Relaxed structures from a DFT study of an adlayer of dmap on Al/Cu-terminated θ-CuAl2(101)

They can include metastable forms and reference structures, such as a clean host or a free molecule. Learned potentials proposed many of the starting structures, and made any amorphous part.

A slab (Al64C5Cu32H12NO), relaxed in rev-vdW-DF2 with the first 40 atoms held:
115
Lattice="14.366 0 0 -5.9777 13.0633 0 0 0 27.5" pbc="T T F"
Al 4.841 0.175 6
Al 9.481 1.808 6
Al -0.245 3.441 6
Al 4.395 5.074 6
Al 9.035 6.707 6
Al -0.691 8.339 6
Al 3.949 9.972 6
Al 8.589 11.605 6
Cu 0.677 1.055 6.348
Cu 5.317 2.688 6.348
Cu 9.958 4.321 6.348
Cu 0.232 5.954 6.348
Cu 4.872 7.587 6.348
Cu 9.512 9.22 6.348
Cu -0.214 10.852 6.348
Cu 4.426 12.485 6.348
Al 12.49 0.901 6.696
Al 2.764 2.534 6.696
Al 7.404 4.167 6.696
Al -2.322 5.8 6.696
Al 2.318 7.433 6.696
Al 6.958 9.066 6.696
Al -2.768 10.699 6.696
Al 1.872 12.332 6.696
Al 7.045 1.556 7.896
Al 11.685 3.189 7.896
Al 1.959 4.822 7.896
Al 6.599 6.455 7.896
Al -3.127 8.088 7.896
Al 1.513 9.721 7.896
Al 6.153 11.353 7.896
Al -3.573 12.986 7.896
Cu 4.492 1.402 8.244
Cu 9.132 3.035 8.244
Cu -0.594 4.668 8.244
Cu 4.046 6.301 8.244
Cu 8.686 7.934 8.244
Cu -1.04 9.567 8.244
Cu 3.6 11.2 8.244
Cu 8.24 12.833 8.244
Al 10.049 0.642 8.575
Al 4.949 3.928 8.574
Al 9.582 5.541 8.586
Al -0.137 7.184 8.582
Al 4.503 8.812 8.586
Al 9.123 10.444 8.585
Al -0.6 12.093 8.598
Al 0.35 2.263 8.65
Al 7.386 4.121 9.733
Al -2.791 10.655 9.719
Al 1.854 12.291 9.749
Al 12.464 0.85 9.76
Al 2.795 2.53 9.811
Al -2.344 5.747 9.76
Al 2.297 7.39 9.755
Al 6.928 9.001 9.78
Cu 8.305 1.717 10.119
Cu -1.451 3.358 10.149
Cu -1.914 8.262 10.138
Cu 2.739 9.901 10.145
Cu 7.367 11.519 10.14
Cu 3.637 0.174 10.243
Cu 3.216 4.994 10.209
Cu 7.815 6.619 10.156
Al 5.777 1.571 10.458
Al 10.365 3.156 10.504
Al 0.567 4.91 10.453
Al 5.26 6.402 10.549
Al 9.898 8.048 10.514
Al 0.179 9.709 10.499
Al 4.828 11.32 10.511
Al -4.909 12.96 10.521
Al 4.425 8.748 11.644
Al 9.063 10.377 11.63
Al -0.619 12.033 11.602
Al 9.968 0.581 11.655
Al 0.222 2.18 11.653
Al 4.914 3.775 11.746
Al 9.502 5.464 11.657
Al -0.249 7.183 11.689
Cu -3.178 11.744 11.945
Cu 7.442 0.373 12.032
Cu 12.063 1.982 12.04
Cu 2.084 3.725 11.979
Cu 6.971 5.226 12.043
Cu -2.762 6.867 12.033
Cu 1.879 8.556 12.03
Cu 6.541 10.142 12.045
Al 7.592 2.881 12.283
Al 12.057 4.484 12.346
Al 2.245 6.179 12.335
Al -2.785 9.368 12.324
Al 1.882 11.049 12.335
Al 6.526 12.656 12.333
Al 6.927 7.736 12.366
Al 2.912 1.374 12.454
O 4.139 2.721 13.167
H -4.874 12.625 14.364
N 2.708 0.931 14.533
H -2.582 11.992 14.515
H 4.693 0.141 14.63
H 0.615 1.265 14.6
C 4.293 2.823 14.609
H 5.412 4.679 14.627
H 3.646 4.883 14.802
C 1.339 0.494 14.898
H 5.177 2.216 14.879
H 2.183 2.913 14.983
C -2.3 12.954 14.967
C 4.504 4.25 15.075
C 3.021 2.226 15.193
H 1.273 0.322 15.986
H -2.315 12.866 16.067
H 4.624 4.27 16.17
H 3.104 2.087 16.286

A slab (Al64C5Cu32H12NO), relaxed in rev-vdW-DF2 with the first 40 atoms held:
115
Lattice="14.366 0 0 -5.9777 13.0633 0 0 0 27.5" pbc="T T F"
Al 4.841 0.175 6
Al 9.481 1.808 6
Al -0.245 3.441 6
Al 4.395 5.074 6
Al 9.035 6.707 6
Al -0.691 8.339 6
Al 3.949 9.972 6
Al 8.589 11.605 6
Cu 0.677 1.055 6.348
Cu 5.317 2.688 6.348
Cu 9.958 4.321 6.348
Cu 0.232 5.954 6.348
Cu 4.872 7.587 6.348
Cu 9.512 9.22 6.348
Cu -0.214 10.852 6.348
Cu 4.426 12.485 6.348
Al 12.49 0.901 6.696
Al 2.764 2.534 6.696
Al 7.404 4.167 6.696
Al -2.322 5.8 6.696
Al 2.318 7.433 6.696
Al 6.958 9.066 6.696
Al -2.768 10.699 6.696
Al 1.872 12.332 6.696
Al 7.045 1.556 7.896
Al 11.685 3.189 7.896
Al 1.959 4.822 7.896
Al 6.599 6.455 7.896
Al -3.127 8.088 7.896
Al 1.513 9.721 7.896
Al 6.153 11.353 7.896
Al -3.573 12.986 7.896
Cu 4.492 1.402 8.244
Cu 9.132 3.035 8.244
Cu -0.594 4.668 8.244
Cu 4.046 6.301 8.244
Cu 8.686 7.934 8.244
Cu -1.04 9.567 8.244
Cu 3.6 11.2 8.244
Cu 8.24 12.833 8.244
Al 10.018 0.659 8.604
Al 0.326 2.274 8.576
Al 4.989 3.898 8.649
Al 9.589 5.559 8.574
Al -0.15 7.175 8.589
Al 4.503 8.817 8.587
Al 9.142 10.445 8.587
Al -0.601 12.076 8.587
Al 12.471 0.86 9.749
Al -2.347 5.754 9.73
Al 1.846 12.294 9.729
Al 2.74 2.485 9.762
Al 7.441 4.155 9.813
Al 2.293 7.386 9.761
Al 6.938 9.024 9.762
Al -2.797 10.632 9.781
Cu 3.62 0.089 10.142
Cu -1.419 3.347 10.113
Cu 3.178 4.998 10.146
Cu 2.724 9.901 10.141
Cu 7.376 11.536 10.146
Cu 8.276 1.799 10.229
Cu 7.86 6.629 10.198
Cu -1.916 8.248 10.164
Al 5.197 6.567 10.448
Al 5.715 1.528 10.521
Al 10.423 3.193 10.451
Al 0.633 4.795 10.502
Al 9.898 8.036 10.544
Al 0.17 9.679 10.516
Al 4.811 11.36 10.509
Al -4.897 12.956 10.515
Al 4.845 3.822 11.632
Al 9.063 10.385 11.644
Al -0.65 12.014 11.618
Al 9.984 0.614 11.652
Al 0.242 2.215 11.658
Al -0.24 7.097 11.667
Al 4.391 8.829 11.703
Al 9.511 5.363 11.798
Cu 6.722 5.37 11.939
Cu 7.457 0.341 11.971
Cu 12.083 2.011 12.033
Cu 2.33 3.62 12.04
Cu -2.792 6.847 12.049
Cu 1.874 8.506 12.036
Cu 6.519 10.186 12.032
Cu -3.18 11.774 12.045
Al 2.789 1.231 12.337
Al 12.261 4.524 12.264
Al 2.321 6.121 12.348
Al 1.865 11.016 12.323
Al 6.524 12.685 12.336
Al 6.911 7.807 12.352
Al -2.811 9.362 12.371
Al 7.452 3.004 12.475
O 8.805 4.185 13.174
H 10.379 3.622 14.39
H 7.152 0.577 14.545
H 5.533 1.33 14.512
C 9.328 3.956 14.507
N 7.146 2.7 14.563
H 6.609 4.76 14.723
H 9.031 1.828 14.759
H 5.258 3.615 14.815
H 9.973 5.983 14.846
C 6.542 1.4 14.944
C 8.544 2.763 15.081
C 6.298 3.786 15.12
C 9.326 5.235 15.329
H 8.326 5.672 15.44
H 6.478 1.319 16.042
H 8.536 2.786 16.185
H 6.364 3.784 16.222
H 9.737 5.034 16.33

A slab (Al64C5Cu32H12NO), relaxed in rev-vdW-DF2 with the first 40 atoms held:
115
Lattice="14.366 0 0 -5.9777 13.0633 0 0 0 27.5" pbc="T T F"
Al 4.841 0.175 6
Al 9.481 1.808 6
Al -0.245 3.441 6
Al 4.395 5.074 6
Al 9.035 6.707 6
Al -0.691 8.339 6
Al 3.949 9.972 6
Al 8.589 11.605 6
Cu 0.677 1.055 6.348
Cu 5.317 2.688 6.348
Cu 9.958 4.321 6.348
Cu 0.232 5.954 6.348
Cu 4.872 7.587 6.348
Cu 9.512 9.22 6.348
Cu -0.214 10.852 6.348
Cu 4.426 12.485 6.348
Al 12.49 0.901 6.696
Al 2.764 2.534 6.696
Al 7.404 4.167 6.696
Al -2.322 5.8 6.696
Al 2.318 7.433 6.696
Al 6.958 9.066 6.696
Al -2.768 10.699 6.696
Al 1.872 12.332 6.696
Al 7.045 1.556 7.896
Al 11.685 3.189 7.896
Al 1.959 4.822 7.896
Al 6.599 6.455 7.896
Al -3.127 8.088 7.896
Al 1.513 9.721 7.896
Al 6.153 11.353 7.896
Al -3.573 12.986 7.896
Cu 4.492 1.402 8.244
Cu 9.132 3.035 8.244
Cu -0.594 4.668 8.244
Cu 4.046 6.301 8.244
Cu 8.686 7.934 8.244
Cu -1.04 9.567 8.244
Cu 3.6 11.2 8.244
Cu 8.24 12.833 8.244
Al 10.029 0.655 8.586
Al 0.319 2.277 8.58
Al 4.96 3.903 8.603
Al 9.595 5.551 8.58
Al -0.139 7.178 8.591
Al 4.509 8.81 8.59
Al 9.123 10.446 8.586
Al -0.602 12.075 8.584
Al 12.468 0.863 9.748
Al 1.86 12.268 9.706
Al 2.744 2.485 9.761
Al 7.402 4.114 9.764
Al -2.346 5.756 9.762
Al 2.299 7.382 9.759
Al 6.938 9.017 9.772
Al -2.805 10.645 9.759
Cu 3.62 0.092 10.141
Cu -1.432 3.375 10.135
Cu 3.194 5.001 10.137
Cu 7.835 6.623 10.146
Cu -1.907 8.26 10.148
Cu 2.748 9.889 10.148
Cu 8.29 1.733 10.225
Cu 7.337 11.541 10.157
Al 5.707 1.556 10.538
Al 10.387 3.166 10.478
Al 0.655 4.799 10.501
Al 5.304 6.415 10.503
Al 9.903 8.057 10.517
Al 0.192 9.656 10.499
Al -4.918 12.949 10.503
Al 4.725 11.447 10.587
Al 0.275 2.237 11.621
Al 4.933 3.874 11.597
Al 4.434 8.738 11.634
Al 9.035 10.376 11.65
Al -0.739 11.94 11.644
Al 9.517 5.474 11.673
Al -0.216 7.095 11.663
Cu 7.305 0.228 11.897
Al 9.901 0.829 11.97
Cu 12.155 2.013 12.016
Cu 2.386 3.616 12.032
Cu 7.038 5.197 12.022
Cu -2.745 6.89 12.041
Cu 1.898 8.487 12.031
Cu 6.5 10.158 12.031
Cu -3.236 11.771 12.036
Al 2.722 1.203 12.327
Al 12.059 4.501 12.339
Al 2.346 6.112 12.345
Al 6.965 7.746 12.347
Al -2.781 9.391 12.35
Al 1.84 10.967 12.346
Al 6.45 12.679 12.334
Al 7.611 2.833 12.6
O 9.07 1.861 13.383
H 5.346 1.306 14.303
H 4.822 3.013 14.356
N 6.892 2.704 14.684
C 9.203 1.855 14.824
C 5.484 2.268 14.817
H 6.409 4.76 14.781
H 11.123 0.863 14.955
H 3.742 12.819 14.991
H 7.419 0.709 15.072
H 9.638 2.83 15.116
H 8.08 4.383 15.245
C 10.096 0.737 15.323
C 7.78 1.714 15.343
C 7.04 4.037 15.316
H 5.215 2.16 15.883
H 10.122 0.745 16.424
H 7.731 1.825 16.442
H 6.738 3.985 16.377

A slab (Al64C5Cu32H12NO), relaxed in rev-vdW-DF2 with the first 40 atoms held:
115
Lattice="14.366 0 0 -5.9777 13.0633 0 0 0 27.5" pbc="T T F"
Al 4.841 0.175 6
Al 9.481 1.808 6
Al -0.245 3.441 6
Al 4.395 5.074 6
Al 9.035 6.707 6
Al -0.691 8.339 6
Al 3.949 9.972 6
Al 8.589 11.605 6
Cu 0.677 1.055 6.348
Cu 5.317 2.688 6.348
Cu 9.958 4.321 6.348
Cu 0.232 5.954 6.348
Cu 4.872 7.587 6.348
Cu 9.512 9.22 6.348
Cu -0.214 10.852 6.348
Cu 4.426 12.485 6.348
Al 12.49 0.901 6.696
Al 2.764 2.534 6.696
Al 7.404 4.167 6.696
Al -2.322 5.8 6.696
Al 2.318 7.433 6.696
Al 6.958 9.066 6.696
Al -2.768 10.699 6.696
Al 1.872 12.332 6.696
Al 7.045 1.556 7.896
Al 11.685 3.189 7.896
Al 1.959 4.822 7.896
Al 6.599 6.455 7.896
Al -3.127 8.088 7.896
Al 1.513 9.721 7.896
Al 6.153 11.353 7.896
Al -3.573 12.986 7.896
Cu 4.492 1.402 8.244
Cu 9.132 3.035 8.244
Cu -0.594 4.668 8.244
Cu 4.046 6.301 8.244
Cu 8.686 7.934 8.244
Cu -1.04 9.567 8.244
Cu 3.6 11.2 8.244
Cu 8.24 12.833 8.244
Al 10.039 0.651 8.588
Al 0.308 2.279 8.586
Al 4.932 3.913 8.586
Al 9.571 5.563 8.6
Al -0.123 7.172 8.573
Al 4.54 8.795 8.645
Al 9.144 10.459 8.574
Al -0.591 12.074 8.586
Al 7.382 4.124 9.724
Al -2.341 5.757 9.748
Al -2.789 10.658 9.728
Al 12.474 0.855 9.764
Al 2.735 2.469 9.779
Al 2.291 7.381 9.758
Al 6.988 9.058 9.797
Al 1.848 12.281 9.761
Cu 8.26 1.731 10.142
Cu -1.455 3.367 10.144
Cu 3.174 4.986 10.14
Cu -1.87 8.247 10.113
Cu 2.738 9.892 10.146
Cu 3.621 0.086 10.161
Cu 7.413 11.524 10.199
Cu 7.833 6.707 10.251
Al 4.755 11.459 10.445
Al 5.705 1.514 10.517
Al 10.352 3.177 10.503
Al 0.634 4.787 10.51
Al 5.266 6.424 10.522
Al 9.963 8.115 10.468
Al 0.19 9.69 10.503
Al -4.91 12.933 10.546
Al 0.233 2.216 11.644
Al 4.872 3.844 11.629
Al 9.556 5.502 11.611
Al 4.411 8.711 11.636
Al 9.928 0.655 11.704
Al -0.203 7.113 11.651
Al -0.675 11.996 11.664
Al 9.09 10.303 11.783
Cu 6.269 10.254 11.94
Cu 7.412 0.335 12.036
Cu 12.058 2.015 12.033
Cu 2.348 3.609 12.044
Cu 7 5.214 11.955
Cu -2.724 6.904 12.026
Cu 1.89 8.514 12.038
Cu -3.215 11.757 12.05
Al 7.392 2.838 12.329
Al 12.056 4.516 12.336
Al 2.327 6.123 12.331
Al -2.563 9.419 12.267
Al 1.885 11.015 12.347
Al 2.731 1.202 12.37
Al 6.469 12.696 12.355
Al 7.108 7.922 12.454
O 8.362 9.216 13.211
H 5.353 6.007 14.329
N 6.821 7.521 14.508
H 4.703 7.663 14.498
H 7.63 5.569 14.611
H 8.85 6.863 14.611
C 8.19 9.626 14.596
H 7.911 10.697 14.588
C 5.483 6.971 14.842
H 6.061 9.427 14.866
C 7.862 6.574 14.991
H -4.12 10.159 14.971
C 6.969 8.864 15.134
H 9.892 8.464 15.365
C 9.484 9.483 15.385
H 5.395 6.824 15.932
H 7.875 6.561 16.095
H 7.011 8.763 16.233
H 9.307 9.772 16.433

A slab (Al64C5Cu32H12NO), relaxed in rev-vdW-DF2 with the first 40 atoms held:
115
Lattice="14.366 0 0 -5.9777 13.0633 0 0 0 27.5" pbc="T T F"
Al 4.841 0.175 6
Al 9.481 1.808 6
Al -0.245 3.441 6
Al 4.395 5.074 6
Al 9.035 6.707 6
Al -0.691 8.339 6
Al 3.949 9.972 6
Al 8.589 11.605 6
Cu 0.677 1.055 6.348
Cu 5.317 2.688 6.348
Cu 9.958 4.321 6.348
Cu 0.232 5.954 6.348
Cu 4.872 7.587 6.348
Cu 9.512 9.22 6.348
Cu -0.214 10.852 6.348
Cu 4.426 12.485 6.348
Al 12.49 0.901 6.696
Al 2.764 2.534 6.696
Al 7.404 4.167 6.696
Al -2.322 5.8 6.696
Al 2.318 7.433 6.696
Al 6.958 9.066 6.696
Al -2.768 10.699 6.696
Al 1.872 12.332 6.696
Al 7.045 1.556 7.896
Al 11.685 3.189 7.896
Al 1.959 4.822 7.896
Al 6.599 6.455 7.896
Al -3.127 8.088 7.896
Al 1.513 9.721 7.896
Al 6.153 11.353 7.896
Al -3.573 12.986 7.896
Cu 4.492 1.402 8.244
Cu 9.132 3.035 8.244
Cu -0.594 4.668 8.244
Cu 4.046 6.301 8.244
Cu 8.686 7.934 8.244
Cu -1.04 9.567 8.244
Cu 3.6 11.2 8.244
Cu 8.24 12.833 8.244
Al 10.03 0.655 8.585
Al 0.32 2.277 8.581
Al 4.958 3.903 8.601
Al 9.596 5.551 8.58
Al -0.139 7.178 8.591
Al 4.509 8.81 8.59
Al 9.124 10.446 8.585
Al -0.599 12.075 8.586
Al 12.469 0.864 9.747
Al 1.863 12.269 9.711
Al 2.744 2.485 9.761
Al 7.4 4.114 9.76
Al -2.345 5.756 9.763
Al 2.299 7.381 9.758
Al 6.939 9.017 9.771
Al -2.805 10.645 9.758
Cu 3.621 0.092 10.14
Cu -1.431 3.375 10.136
Cu 3.195 5.001 10.137
Cu 7.836 6.623 10.145
Cu -1.907 8.26 10.148
Cu 2.748 9.888 10.147
Cu 8.289 1.733 10.223
Cu 7.337 11.54 10.155
Al 5.707 1.558 10.54
Al 10.387 3.163 10.48
Al 0.656 4.798 10.5
Al 5.303 6.418 10.502
Al 9.904 8.056 10.516
Al 0.19 9.657 10.498
Al -4.917 12.95 10.504
Al 4.726 11.444 10.592
Al 0.278 2.237 11.622
Al 4.936 3.875 11.595
Al 4.434 8.739 11.634
Al 9.035 10.376 11.649
Al 9.518 5.472 11.671
Al -0.216 7.094 11.662
Al -0.744 11.941 11.651
Cu 7.298 0.229 11.9
Al 9.912 0.812 11.946
Cu 12.156 2.013 12.018
Cu 2.387 3.616 12.032
Cu 7.037 5.199 12.018
Cu -2.745 6.889 12.041
Cu 1.897 8.485 12.03
Cu 6.501 10.158 12.03
Cu -3.238 11.772 12.036
Al 2.734 1.205 12.329
Al 12.059 4.5 12.341
Al 2.346 6.111 12.345
Al 6.965 7.746 12.347
Al -2.781 9.391 12.35
Al 1.83 10.963 12.344
Al 6.465 12.68 12.331
Al 7.637 2.84 12.597
O 9.057 1.796 13.377
H 5.275 1.515 14.347
H 4.911 3.263 14.397
N 6.949 2.767 14.692
C 9.185 1.734 14.817
H 6.653 4.857 14.799
H 11.009 0.57 14.921
C 5.511 2.463 14.852
H 3.534 12.656 14.915
H 7.313 0.731 15.045
H 9.703 2.657 15.14
H 8.297 4.334 15.217
C 9.972 0.524 15.281
C 7.755 1.699 15.333
C 7.233 4.081 15.317
H 5.252 2.387 15.923
H 9.994 0.494 16.381
H 7.715 1.795 16.434
H 6.958 4.056 16.386

A slab (Al64C10Cu32H24N2O2), relaxed in rev-vdW-DF2 with the first 40 atoms held:
134
Lattice="14.366 0 0 -5.9777 13.0633 0 0 0 27.5" pbc="T T F"
Al 4.841 0.175 6
Al 9.481 1.808 6
Al -0.245 3.441 6
Al 4.395 5.074 6
Al 9.035 6.707 6
Al -0.691 8.339 6
Al 3.949 9.972 6
Al 8.589 11.605 6
Cu 0.677 1.055 6.348
Cu 5.317 2.688 6.348
Cu 9.958 4.321 6.348
Cu 0.232 5.954 6.348
Cu 4.872 7.587 6.348
Cu 9.512 9.22 6.348
Cu -0.214 10.852 6.348
Cu 4.426 12.485 6.348
Al 12.49 0.901 6.696
Al 2.764 2.534 6.696
Al 7.404 4.167 6.696
Al -2.322 5.8 6.696
Al 2.318 7.433 6.696
Al 6.958 9.066 6.696
Al -2.768 10.699 6.696
Al 1.872 12.332 6.696
Al 7.045 1.556 7.896
Al 11.685 3.189 7.896
Al 1.959 4.822 7.896
Al 6.599 6.455 7.896
Al -3.127 8.088 7.896
Al 1.513 9.721 7.896
Al 6.153 11.353 7.896
Al -3.573 12.986 7.896
Cu 4.492 1.402 8.244
Cu 9.132 3.035 8.244
Cu -0.594 4.668 8.244
Cu 4.046 6.301 8.244
Cu 8.686 7.934 8.244
Cu -1.04 9.567 8.244
Cu 3.6 11.2 8.244
Cu 8.24 12.833 8.244
Al 10.034 0.647 8.575
Al 4.955 3.926 8.562
Al 9.619 5.529 8.646
Al -0.142 7.2 8.565
Al 4.494 8.811 8.585
Al 9.126 10.452 8.581
Al -0.597 12.096 8.592
Al 0.329 2.283 8.665
Al 12.463 0.864 9.729
Al 7.378 4.123 9.727
Al 2.301 7.397 9.724
Al -2.79 10.661 9.717
Al 2.794 2.534 9.802
Al -2.295 5.785 9.808
Al 6.927 9.005 9.782
Al 1.847 12.278 9.772
Cu 8.29 1.711 10.112
Cu 7.347 11.526 10.131
Cu 3.635 0.182 10.232
Cu 3.241 4.98 10.185
Cu 7.811 6.621 10.158
Cu -1.885 8.26 10.204
Cu 2.723 9.897 10.156
Cu -1.437 3.435 10.251
Al 0.633 4.95 10.402
Al 5.774 1.571 10.462
Al 10.355 3.166 10.515
Al 5.258 6.408 10.546
Al 9.823 8.179 10.455
Al 0.161 9.688 10.54
Al 4.806 11.321 10.523
Al -4.921 12.987 10.503
Al 9.961 0.592 11.644
Al 0.253 2.188 11.648
Al -0.629 12.038 11.59
Al 4.919 3.777 11.744
Al 9.478 5.433 11.657
Al 4.404 8.741 11.658
Al 9.014 10.457 11.673
Al -0.215 7.092 11.774
Cu -3.207 11.793 11.936
Cu 7.442 0.373 12.046
Cu 12.069 1.97 11.969
Cu 2.091 3.749 11.991
Cu 6.957 5.234 12.05
Cu -3.029 6.978 11.966
Cu 1.856 8.537 12.043
Cu 6.514 10.141 12.049
Al 7.601 2.89 12.267
Al 2.43 6.204 12.273
Al -2.87 9.43 12.313
Al 6.518 12.655 12.317
Al 2.915 1.385 12.45
Al 6.933 7.739 12.369
Al 1.833 11.03 12.363
Al 12.181 4.644 12.459
O 4.149 2.727 13.174
O -0.966 6.008 13.19
H 10.335 2.882 14.396
H -4.767 12.552 14.409
H -2.476 11.985 14.498
H 4.774 0.16 14.594
N 2.772 0.906 14.552
H 0.675 1.176 14.612
H 12.615 2.239 14.57
C 4.322 2.825 14.609
N 11.945 4.242 14.569
H 9.855 4.59 14.604
H 5.401 4.705 14.62
C -0.823 6.121 14.626
H 0.316 7.965 14.64
H -0.449 3.447 14.68
H 3.635 4.871 14.822
H -1.45 8.189 14.794
C 1.421 0.435 14.929
H 5.222 2.235 14.867
C 10.57 3.819 14.922
H 0.055 5.508 14.912
H 2.219 2.875 15.013
C -1.466 3.202 15.019
H 11.431 6.233 14.978
C -2.205 12.949 14.953
C 4.51 4.255 15.082
C -0.601 7.55 15.085
C 3.07 2.201 15.211
C -2.106 5.543 15.209
H 1.36 0.28 16.021
H 10.488 3.661 16.012
H 12.881 3.124 16.122
H -2.191 12.852 16.054
H 4.645 4.27 16.176
H -0.494 7.577 16.181
H 3.172 2.061 16.304
H -2.034 5.423 16.307

A slab (Al64C10Cu32H24N2O2), relaxed in rev-vdW-DF2 with the first 40 atoms held:
134
Lattice="14.366 0 0 -5.9777 13.0633 0 0 0 27.5" pbc="T T F"
Al 4.841 0.175 6
Al 9.481 1.808 6
Al -0.245 3.441 6
Al 4.395 5.074 6
Al 9.035 6.707 6
Al -0.691 8.339 6
Al 3.949 9.972 6
Al 8.589 11.605 6
Cu 0.677 1.055 6.348
Cu 5.317 2.688 6.348
Cu 9.958 4.321 6.348
Cu 0.232 5.954 6.348
Cu 4.872 7.587 6.348
Cu 9.512 9.22 6.348
Cu -0.214 10.852 6.348
Cu 4.426 12.485 6.348
Al 12.49 0.901 6.696
Al 2.764 2.534 6.696
Al 7.404 4.167 6.696
Al -2.322 5.8 6.696
Al 2.318 7.433 6.696
Al 6.958 9.066 6.696
Al -2.768 10.699 6.696
Al 1.872 12.332 6.696
Al 7.045 1.556 7.896
Al 11.685 3.189 7.896
Al 1.959 4.822 7.896
Al 6.599 6.455 7.896
Al -3.127 8.088 7.896
Al 1.513 9.721 7.896
Al 6.153 11.353 7.896
Al -3.573 12.986 7.896
Cu 4.492 1.402 8.244
Cu 9.132 3.035 8.244
Cu -0.594 4.668 8.244
Cu 4.046 6.301 8.244
Cu 8.686 7.934 8.244
Cu -1.04 9.567 8.244
Cu 3.6 11.2 8.244
Cu 8.24 12.833 8.244
Al 0.321 2.293 8.562
Al 4.977 3.899 8.644
Al 9.584 5.566 8.563
Al -0.15 7.179 8.587
Al 4.485 8.82 8.587
Al 9.127 10.463 8.594
Al -0.583 12.076 8.575
Al 10.055 0.647 8.67
Al 2.74 2.491 9.732
Al -2.346 5.766 9.72
Al 6.938 9.03 9.726
Al 1.844 12.3 9.735
Al 12.521 0.9 9.801
Al 7.435 4.147 9.807
Al 2.284 7.377 9.783
Al -2.793 10.644 9.774
Cu 3.649 0.08 10.115
Cu 2.705 9.899 10.134
Cu 8.284 1.798 10.237
Cu -1.397 3.345 10.176
Cu 3.162 4.994 10.156
Cu 7.846 6.63 10.193
Cu -1.923 8.261 10.164
Cu 7.379 11.613 10.234
Al 10.362 3.318 10.395
Al 5.72 1.53 10.513
Al 0.613 4.78 10.543
Al 5.173 6.569 10.451
Al 9.883 8.059 10.536
Al 0.165 9.684 10.523
Al 4.797 11.371 10.518
Al -4.844 13.003 10.465
Al 4.822 3.807 11.639
Al 9.091 10.411 11.598
Al -0.645 12.024 11.63
Al 9.964 0.575 11.68
Al -0.25 7.108 11.666
Al 4.375 8.836 11.687
Al 0.275 2.141 11.752
Al 9.471 5.42 11.826
Cu 6.694 5.357 11.926
Cu 6.519 10.161 11.944
Cu 7.445 0.358 11.989
Cu 11.821 2.124 11.981
Cu -3.171 11.803 12.046
Cu 2.308 3.604 12.05
Cu -2.82 6.896 12.051
Cu 1.871 8.511 12.052
Al 2.973 1.264 12.276
Al 12.184 4.583 12.25
Al 6.885 7.793 12.329
Al 1.879 11.031 12.316
Al 2.283 6.108 12.37
Al -2.82 9.392 12.368
Al 7.45 3.008 12.474
Al 6.647 12.821 12.454
O -0.493 1.084 13.181
O 8.777 4.221 13.197
H 10.352 3.679 14.413
H 4.864 10.991 14.402
H 5.525 1.347 14.548
C 9.295 4.003 14.526
H 7.146 10.363 14.524
H 7.145 0.605 14.574
C -0.333 1.186 14.618
N 7.127 2.727 14.589
H 0.787 3.042 14.632
H 8.446 11.57 14.63
N 6.463 12.364 14.557
H 4.372 12.692 14.607
H 6.575 4.783 14.716
H 9.016 1.877 14.778
H -0.976 3.249 14.809
H 5.233 3.63 14.816
H 0.551 0.578 14.889
H 9.931 6.034 14.863
C 5.097 11.929 14.926
H 11.927 1.284 14.999
C 6.534 1.427 14.977
C 7.434 11.322 14.978
C -0.119 2.614 15.085
C 8.521 2.807 15.105
C 6.271 3.813 15.127
C 12.761 0.594 15.211
C 9.284 5.286 15.346
H 8.28 5.719 15.446
H 5.026 11.773 16.017
H 6.474 1.349 16.077
H 7.431 11.231 16.079
H 0.002 2.633 16.18
H 8.516 2.831 16.211
H 6.329 3.827 16.23
H 12.85 0.459 16.305
H 9.687 5.09 16.352
